Simulation summary

Crystal  Case  Theory  Remark  Thermochemical threshold energy at 0 K [eV]
gas-phase dissociative attachment (e + SnCl2(OH2) → H2O + SnCl2⁻)  -  ωB97M-V//ωB97X-D3(BJ)  not checked against measurements  -0.94
gas-phase DEA reaction SiF(NH2)3 + e⁻ → Si(NH2)3⁻ + F  -  B2GP-PLYP-D3(BJ)//ωB97X-D3(BJ)  not checked against measurements  6.33
the gas-phase dissociative electron attachment e⁻ + C3F8 → n-C3F7⁻ + F  parent molecule: octafluoropropane  ωB97M-V//ωB97X-D3(BJ)  not checked against measurements  3.29
the gas-phase dissociative electron attachment e⁻ + RuO4 → RuO3 + O⁻  -  B2GP-PLYP-D3(BJ)//ωB97X-D3(BJ)  not checked against measurements  3.07
gas-phase dissociative electron attachment e⁻ + GeMe3(OPh) → GeMe3⁻ + OPh  -  PBE0-D3(BJ)//ωB97X-D3(BJ)  not checked against measurements  2.12
gas-phase dissociative ionization e⁻ + N2 → N⁺ + N + 2 e⁻  parent molecule: nitrogen  r2SCAN-D4//ωB97X-D3(BJ)  -  24.17
gas-phase dissociative ionization e⁻ + SiH3(iPr) → SiH3⁺ + iPr + 2 e⁻  -  B2GP-PLYP-D3(BJ)//ωB97X-D3(BJ)  not checked against measurements  11.37
gas-phase dissociative ionization e⁻ + SiCl2(OMe2) → SiCl(OMe2)⁺ + Cl + 2 e⁻  -  CCSD(T)//ωB97X-D3(BJ)  not checked against measurements  10.23
dissociative ionization of gas-phase SiH(NCO) by electron impact to give Si(NCO)⁺ + H + 2e⁻  -  r2SCAN-D4//ωB97X-D3(BJ)  not checked against measurements  10.05
gas-phase dissociative ionization e⁻ + RhCp(C2Me2)(CO) → RhCp(C2Me2) + CO⁺ + 2 e⁻  C2Me2: 2-butyne  PBE0-D3(BJ)//ωB97X-D3(BJ)  not checked against measurements  15.35
the gas-phase dissociative ionization e⁻ + ZnMe(iPr) → Zn(iPr) + CH3⁺ + 2 e⁻  -  PBE0-D3(BJ)//ωB97X-D3(BJ)  not checked against measurements  12.88
HfCl(NH3) + Cl⁻ channel of DEA to gaseous HfCl2(NH3)  -  CCSD(T)//ωB97X-D3(BJ)  not checked against measurements  1.35
In(OH2) + H⁻ channel of DEA to gaseous InH(OH2)  -  PBE0-D3(BJ)//ωB97X-D3(BJ)  not checked against measurements  1.92
gas-phase dissociative ionization e⁻ + MoCpH(CO)3 → MoCp(CO)3 + H⁺ + 2 e⁻  -  r2SCAN-D4//ωB97X-D3(BJ)  not checked against measurements  16.39
reaction W(CO)5(PH3)(g) + e⁻ → W(CO)5⁻(g) + PH3⁺(g) + e⁻  -  ωB97M-V//ωB97X-D3(BJ)  not checked against measurements  9.42
the gas-phase dissociative electron attachment e⁻ + SnCl2(OtBu) → SnCl2 + OtBu⁻  -  PBE0-D3(BJ)//ωB97X-D3(BJ)  not checked against measurements  -0.29